formula & space group & method & result \\
\hline
LaZnInSe3 & Pnma, orthorhombic & r2SCAN+rVV10 & electron band mass 0.63 mₑ \\
Ti3Pd2Al2 & R-3m, rhombohedral & DFT-r2SCAN & palladium site moment 0.08 Bohr magnetons \\
LuCoC & P42/mmc & DFT-r2SCAN & magnetic moment 0.0 μB per atom \\
Sn6P2Se3S & C2/m, monoclinic & r2SCAN+rVV10 & rigidity modulus 29.1 GPa; modulus of elasticity 75.8 GPa; negative ratio of transverse to axial strain 0.30; density ρ 5.96 g/cm³; modulus of hydrostatic compression 63.8 GPa; universal anisotropy factor AU 1.5 \\
Sc6AsS5 & C2/m, monoclinic & DFT-r2SCAN & ⟨q_Bader⟩(Sc) 1.64 e; ⟨q_Bader⟩(As) -1.82 e; ⟨q_Bader⟩(S) -1.60 e \\
CaCoGe3 & Cmmm, orthorhombic & DFT-r2SCAN & computed energy band gap 0.0 eV \\
Na3Bi2NpTe6 & C2/m, monoclinic & r2SCAN+rVV10 & Te 5s orbital occupancy per atom 1.8; barycentre of the filled part of the Te 5s band referenced to the valence band edge Ev -10.45 eV; Te 5p orbital occupancy per atom 4.7; barycentre of the filled part of the Te 5p band referenced to the valence band edge Ev -1.98 eV \\
cuprous chromite & C2/m, monoclinic & r2SCAN+U & electron density-of-states effective mass 1.6 mₑ; effective DOS Nc (T = 300 K) 5.2e+19 per cm³; energy distance to the next-lowest conduction band with the same spin orientation 0.55 eV; effective mass of a hole (m*h) 3.3 mₑ; m*_DOS,h 9.5 mₑ; hole effective density of states (Nv) at 300 K 7.4e+20 per cm³ \\
Cs4Hg3F10 & I4/mmm, tetragonal & DFT-HSE06 & computed energy band gap 2.8 eV \\
NaLi2CrF6 & R3 & r2SCAN+U & Li–F nearest-neighbor distance 1.90 angstrom; Cr–F nearest-neighbor distance 1.91 angstrom; Na–F nearest-neighbor distance 2.19 angstrom \\
CaPdTe & P-6m2, hexagonal & DFT-HSE06 & computed band gap including spin-orbit coupling 0.00 eV \\
Ca3FeScSi3O12 & Ia-3 & r2SCAN+U & energy separation to the next valence band of the same spin 0.00 eV \\